crystalline Cd on amorphous Al2O3 | r2SCAN with HSE06 band edges (remark: a learned potential made the glass; doubtful) | hole injection barrier 4.45 eV
a-ZrO2 with a crystalline HfW metal gate, with 2 O/nm² at the interface | r2SCAN with HSE06 band edges (remark: a learned potential made the glass; doubtful) | hole injection barrier 4.24 eV
crystalline W3Cr on amorphous Al2O3 with 4.5 O/nm² between them | r2SCAN with HSE06 band edges (remark: a learned potential made the glass; doubtful) | hole injection barrier 4.002 eV
a-HfO2 with a Mg3Ti metal gate | r2SCAN with HSE06 band edges (remark: a learned potential made the glass; doubtful) | hole injection barrier 4.489 eV
a-ZrO2 with a crystalline TiW metal gate | r2SCAN with HSE06 band edges (remark: a learned potential made the glass; doubtful) | hole injection barrier 4.116 eV
crystalline WAlC2 on amorphous Al2O3 with 2 O/nm² between them | r2SCAN with HSE06 band edges (remark: a learned potential made the glass; doubtful) | hole injection barrier 4.308 eV
a-Ta0.7Ti0.3O2.35/4H-SiC stack | r2SCAN with hybrid band edges (remark: a learned potential made the glass) | VBO (barrier for holes) 2.122 eV
a-HfO2 with an Al3Os metal gate | r2SCAN with HSE06 band edges (remark: a learned potential made the glass; doubtful) | hole injection barrier 4.329 eV
α-Ta(100) deposited on cubic PbS(100) | r2SCAN+rVV10 with HSE06 band edges (remark: this method failed a lab check: a barrier's change between two metals on one substrate) | hole injection barrier 0.33 eV
a-HfO2 with a SbSr metal gate | r2SCAN with HSE06 band edges (remark: a learned potential made the glass; doubtful) | hole injection barrier 4.377 eV
a-Al2O3 with a BaRu metal gate | r2SCAN with HSE06 band edges (remark: a learned potential made the glass; doubtful) | hole injection barrier 5.053 eV
a-Al2O3 with a W3Re metal gate | r2SCAN with HSE06 band edges (remark: a learned potential made the glass; doubtful) | hole injection barrier 4.205 eV